Computed values

DFT-r2SCAN run on monoclinic Sc4BN5 (space group #9) finished: density = 4.00 g/cm³, ΔE vs. competing phases = 40 meV/atom, crystal binding energy relative to isolated atoms = 6.60 eV atom⁻¹
r2SCAN+U run on CaMnAl2O6 (space group R-3m) finished: density = 3.50 g/cm³, ΔE vs. competing phases = 286 meV/atom, DOS at the Fermi level = 0.19 per eV per atom
DFT-r2SCAN run on orthorhombic TbInSiO5 (space group #74) finished: density = 5.68 g/cm³, ΔE vs. competing phases = 148 meV/atom
r2SCAN+rVV10 run on hexagonal FeIn2Se3S (space group #194) finished: density = 5.73 g/cm³, ΔE vs. competing phases = 59 meV/atom, crystal binding energy relative to isolated atoms = 3.63 eV atom⁻¹, DOS at the Fermi level = 0.25 per eV per atom
DFT-r2SCAN run on monoclinic HfNi2N (space group #13) finished: density = 11.39 g/cm³, ΔE vs. competing phases = 49 meV/atom, crystal binding energy relative to isolated atoms = 6.04 eV atom⁻¹, DOS at the Fermi level = 0.73 per eV per atom
r2SCAN+rVV10 run on BiMoO3 (space group R3c) finished: density = 9.09 g/cm³, ΔE vs. competing phases = 268 meV/atom, crystal binding energy relative to isolated atoms = 4.91 eV atom⁻¹
r2SCAN+U run on AuHfTiO5 (space group P-1) finished: density = 8.49 g/cm³, ΔE vs. competing phases = 94 meV/atom
DFT-r2SCAN run on monoclinic Nb11Ge4 (space group #12), no spin finished: density = 8.35 g/cm³, crystal binding energy relative to isolated atoms = 6.16 eV atom⁻¹, DOS at the Fermi level = 0.471 per eV per atom
r2SCANh run on tetragonal KNaNdTaO5 (space group #129) finished: density = 5.74 g/cm³, ΔE vs. competing phases = -21 meV/atom
DFT-r2SCAN run on hexagonal Ta2MoFe6 (space group #187) finished: density = 10.96 g/cm³, ΔE vs. competing phases = 51 meV/atom, crystal binding energy relative to isolated atoms = 5.53 eV atom⁻¹, DOS at the Fermi level = 0.72 per eV per atom
r2SCAN+U run on trigonal CoWBO6 (space group #150) finished: density = 6.33 g/cm³, ΔE vs. competing phases = 101 meV/atom
DFT-r2SCAN run on rhombohedral CoGaAl (space group #160) finished: density = 5.95 g/cm³, ΔE vs. competing phases = 101 meV/atom, crystal binding energy relative to isolated atoms = 3.98 eV atom⁻¹, DOS at the Fermi level = 0.30 per eV per atom